Task: estimate the G0W0@ωB97X-D3(BJ)//ωB97X-D3(BJ) result for gaseous acac (name: the neutral radical of the acetylacetonato ligand) (remark: not checked against measurements).
Answer: ionization energy of occupied level 13, counted from the highest, degenerate levels grouped 15.2 eV, ionization energy of occupied level 14, counted from the highest, degenerate levels grouped 15.3 eV, ionization energy of occupied level 15, counted from the highest, degenerate levels grouped 15.4 eV, ionization energy of occupied level 16, counted from the highest, degenerate levels grouped 15.9 eV, ionization energy of occupied level 17, counted from the highest, degenerate levels grouped 16.3 eV and ionization energy of occupied level 18, counted from the highest, degenerate levels grouped 16.7 eV

Task: estimate the G0W0@ωB97X-D3(BJ)//ωB97X-D3(BJ) result for gaseous Zn(iBu) (name: isobutylzinc) (remark: not checked against measurements).
Answer: ionization energy of occupied level 13, counted from the highest, degenerate levels grouped 16.5 eV, ionization energy of occupied level 14, counted from the highest, degenerate levels grouped 18.5 eV, ionization energy of occupied level 15, counted from the highest, degenerate levels grouped 21.5 eV, ionization energy of occupied level 16, counted from the highest, degenerate levels grouped 22.3 eV and ionization energy of occupied level 17, counted from the highest, degenerate levels grouped 25.2 eV

Task: estimate the G0W0@ωB97X-D3(BJ)//ωB97X-D3(BJ) result for gaseous GeMe3(OCH2CF3) (name: trimethyl(2,2,2-trifluoroethoxy)germane).
Answer: ionization energy of occupied level 13, counted from the highest, degenerate levels grouped 16.7 eV, ionization energy of occupied level 14, counted from the highest, degenerate levels grouped 17.4 eV and ionization energy of occupied level 15, counted from the highest, degenerate levels grouped 18.8 eV

Q: What does G0W0@ωB97X-D3(BJ)//ωB97X-D3(BJ) give for gaseous PtCl(CO)2 (name: dicarbonylchloroplatinum) (remark: not checked against measurements)?
A: The ionization energy of occupied level 13, counted from the highest, degenerate levels grouped is 17.1 eV, the ionization energy of occupied level 14, counted from the highest, degenerate levels grouped is 17.4 eV, the ionization energy of occupied level 15, counted from the highest, degenerate levels grouped is 17.7 eV, the ionization energy of occupied level 16, counted from the highest, degenerate levels grouped is 20.2 eV, the ionization energy of occupied level 17, counted from the highest, degenerate levels grouped is 20.5 eV and the ionization energy of occupied level 18, counted from the highest, degenerate levels grouped is 23.8 eV.

Task: estimate the G0W0@ωB97X-D3(BJ)//ωB97X-D3(BJ) result for gaseous Hf(NMe2)3(NEtMe) (name: tris(dimethylamido)(ethylmethylamido)hafnium) (remark: not checked against measurements).
Answer: ionization energy of occupied level 13, counted from the highest, degenerate levels grouped 15.1 eV, ionization energy of occupied level 14, counted from the highest, degenerate levels grouped 15.3 eV, ionization energy of occupied level 15, counted from the highest, degenerate levels grouped 15.5 eV, ionization energy of occupied level 16, counted from the highest, degenerate levels grouped 15.7 eV, ionization energy of occupied level 17, counted from the highest, degenerate levels grouped 15.7 eV and ionization energy of occupied level 18, counted from the highest, degenerate levels grouped 19.4 eV

Q: What does G0W0@ωB97X-D3(BJ)//ωB97X-D3(BJ) give for gaseous PO2 (name: phosphorus dioxide) (remark: not checked against measurements)?
A: The ionization energy of occupied level 13, counted from the highest, degenerate levels grouped is 33.2 eV.

Q: What does G0W0@ωB97X-D3(BJ)//ωB97X-D3(BJ) give for gaseous Mo(vinyl)F5 (name: pentafluoro(vinyl)molybdenum) (remark: not checked against measurements)?
A: The ionization energy of occupied level 13, counted from the highest, degenerate levels grouped is 18.2 eV, the ionization energy of occupied level 14, counted from the highest, degenerate levels grouped is 18.2 eV, the ionization energy of occupied level 15, counted from the highest, degenerate levels grouped is 20.1 eV, the ionization energy of occupied level 16, counted from the highest, degenerate levels grouped is 25.3 eV, the ionization energy of occupied level 17, counted from the highest, degenerate levels grouped is 36.3 eV and the ionization energy of occupied level 18, counted from the highest, degenerate levels grouped is 37.1 eV.

Task: estimate the G0W0@ωB97X-D3(BJ)//ωB97X-D3(BJ) result for gaseous HfCp(NMe2)2 (name: (cyclopentadienyl)bis(dimethylamido)hafnium) (remark: not checked against measurements).
Answer: ionization energy of occupied level 13, counted from the highest, degenerate levels grouped 15.7 eV, ionization energy of occupied level 14, counted from the highest, degenerate levels grouped 17.5 eV, ionization energy of occupied level 15, counted from the highest, degenerate levels grouped 17.9 eV, ionization energy of occupied level 16, counted from the highest, degenerate levels grouped 19.6 eV, ionization energy of occupied level 17, counted from the highest, degenerate levels grouped 22.5 eV and ionization energy of occupied level 18, counted from the highest, degenerate levels grouped 22.6 eV